V₅O₁₂ (C2)
functional: r²SCAN+U
remark: the magnetic order is undecided
maximum local magnetic moment: 0.68 μB
μ_0M_s: 0.05 T
energy advantage of parallel spin alignment over the best alternative arrangement: 1 meV per magnetic atom

LiAg₂₄Sr₇F₄₈ (Cmm2)
functional: HSE06
remark: the magnetic order is undecided
maximum local magnetic moment: 0.57 μB
μ_0M_s: 0.01 T

Sc₃C₂ (Fddd)
functional: r2SCAN
remark: the magnetic order is undecided
maximum local magnetic moment: 0.08 μB
μ_0M_s: 0.15 T
abs(P(EF)): 34 %

NaGdPd₁₄S₁₆ (C2)
functional: r2SCAN
remark: the magnetic order is undecided
maximum local magnetic moment: 6.94 μB
μ_0M_s: 0.14 T
energy advantage of parallel spin alignment over the best alternative arrangement: 0.0 meV per magnetic atom

Ni2Ir3Pt3 (P4/mmm)
functional: r2SCAN
remark: the magnetic order is undecided
maximum local magnetic moment: 0.97 μB
μ_0M_s: 0.30 T
abs(P(EF)): 29 %
energy advantage of parallel spin alignment over the best alternative arrangement: 2 meV per magnetic atom

Li₂FeAlO₄ (I-4)
functional: r²SCAN+U
maximum local magnetic moment: 3.80 μB
μ_0M_s: 0.00 T
energy advantage of parallel spin alignment over the best alternative arrangement: -2 meV per magnetic atom

Ni₃Rh₂ (Immm)
functional: r2SCAN
maximum local magnetic moment: 0.97 μB
μ_0M_s: 0.86 T
abs(P(EF)): 62 %
energy advantage of parallel spin alignment over the best alternative arrangement: 52 meV per magnetic atom

RbSr₂GdSn₁₂O₁₆ (P3)
functional: r2SCAN
remark: the magnetic order is undecided
maximum local magnetic moment: 6.89 μB
μ_0M_s: 0.13 T
energy advantage of parallel spin alignment over the best alternative arrangement: 0.0 meV per magnetic atom

Sr3GeO (R-3)
functional: r2SCAN
remark: the magnetic order is undecided
maximum local magnetic moment: 0.11 μB
μ_0M_s: 0.00 T
abs(P(EF)): 94 %

Sr₂MnGe₃(PO₄)₆ (P-1)
functional: r²SCANh
remark: the magnetic order is undecided
maximum local magnetic moment: 4.30 μB
μ_0M_s: 0.14 T
energy advantage of parallel spin alignment over the best alternative arrangement: 0.0 meV per magnetic atom

TiNb₂S₆ (P6₃/mcm)
functional: r²SCAN+rVV10
remark: the magnetic order is undecided
maximum local magnetic moment: 0.40 μB
μ_0M_s: 0.00 T
abs(P(EF)): 0.00 %
energy advantage of parallel spin alignment over the best alternative arrangement: -1 meV per magnetic atom

CuSe₂O₆ (Cc)
functional: r²SCAN+U+rVV10
remark: the magnetic order is undecided
maximum local magnetic moment: 0.73 μB
μ_0M_s: 0.09 T
energy advantage of parallel spin alignment over the best alternative arrangement: 0.0 meV per magnetic atom